DFT results

r2SCAN+rVV10 run on Sb2S5 (P21) finished: volume = 27.9 Å³ per atom
Boltzmann equation in PET-MAD, on a structure that the potential relaxed and DFT didn't run on Hg1 O11 Sb4 (C2/c), temperature: 300 finished: mean lattice thermal conductivity at 300 K by the Boltzmann equation in a learned potential = 5.55 W/(m K), mean lattice thermal conductivity with one isotope of each element at 300 K by the Boltzmann equation in a learned potential = 5.60 W/(m K), mean width of the phonons, as a share of their frequency, at 300 K by the Boltzmann equation in a learned potential = 1.34 %, share of the lattice thermal conductivity that is tunnelling between modes at 300 K by the Boltzmann equation in a learned potential = 6.08 %, share of the heat-carrying phonons' scattering that is by four-phonon collisions at 300 K by the Boltzmann equation in a learned potential = 5.0 %, free path beyond which half of the heat is carried at 300 K by the Boltzmann equation in a learned potential = 22.2 nm